DFT results

- rhombohedral chromium trihydride (CrH3) in R-3c: r²SCAN+rVV10 lead of parallel spins over the best other order -172 meV per magnetic atom